DFT results

compound  symmetry  case  functional  electron work function [eV]  observed
orthorhombic Ca$_{2}$MgPd$_{2}$ (001) surface  Immm, #71  -  DFT (PBEsol)  2.49  -
tetragonal Zr$_{3}$Te (001) surface  I-4, #82  -  r2SCAN meta-GGA  3.23  -
hexagonal Ca$_{2}$RhAl$_{3}$ (10-12) surface  P6$_{3}$/mmc, #194  -  r2SCAN meta-GGA  3.04  -
hexagonal RbAg$_{3}$Al$_{2}$ (21-30) surface  P6/mmm, #191  -  r2SCAN meta-GGA  3.09  -
tetragonal PrZnGa$_{3}$ (100) surface  I-4m2, #119  -  r2SCAN meta-GGA  4.07  -
cubic ordered W$_{0.25}$Mo$_{0.75}$ (110) surface  Fm-3m, #225  -  r2SCAN meta-GGA  4.63  -
hexagonal Ba$_{3}$ZrRu$_{2}$O$_{9}$ (10-10) surface  P6$_{3}$/mmc, #194  -  r2SCAN meta-GGA  3.49  -
orthorhombic Co$_{2}$NiGe$_{2}$ (211) surface  Pmma, #51  -  r2SCAN meta-GGA  4.64  -
tetragonal ThCo$_{2}$B$_{2}$ (116) surface  I4/mmm, #139  no spin  r2SCAN meta-GGA  3.58  -
tetragonal Mg$_{3}$HfIr$_{4}$ (112) surface  P4/mmm, #123  -  r2SCAN meta-GGA  4.41  -
orthorhombic Na$_{3}$Cd$_{2}$In$_{9}$ (012) surface  Immm, #71  -  r2SCAN+rVV10  3.83  -
orthorhombic CaAu (150) surface  Cmcm, #63  -  r2SCAN+rVV10  3.03  -
hexagonal Sc$_{6}$FeTe$_{2}$ (10-10) surface  P-62m, #189  -  r2SCAN meta-GGA  3.23  -
YIrSi  Pnma  (101) surface  r2SCAN meta-GGA  2.88  -
orthorhombic LaPdSn (101) surface  Pnma, #62  -  DFT (PBEsol)  2.88  -
hexagonal CuSb (10-10) surface  P6$_{3}$/mmc, #194  -  r2SCAN+rVV10  4.53  -
tetragonal Ti$_{2}$PtGa (100) surface  I4/mmm, #139  -  r2SCAN meta-GGA  3.95  -
BaPd3Au2  P6/mmm  (10-11) surface  r2SCAN meta-GGA  4.20  -
In3S4  R-3m  (0001) surface  r2SCAN+rVV10  5.31  -
rhombohedral Sc$_{2}$TlP (10-17) surface  R-3m, #166  -  r2SCAN meta-GGA  3.67  -
tetragonal CoNi$_{4}$Be (103) surface  P4/mmm, #123  -  r2SCAN meta-GGA  5.04  -
NaCd3  Fm-3m  (001) surface  r2SCAN+rVV10  3.07  -
tetragonal FeNi$_{4}$ (121) surface  I4/m, #87  -  r2SCAN meta-GGA  4.97  FeNi4 (Fm-3m): work function = 5 eV
monoclinic ordered Hf$_{1.5}$Zr$_{0.5}$N (10-1) surface  C2/m, #12  -  r2SCAN meta-GGA  3.93  -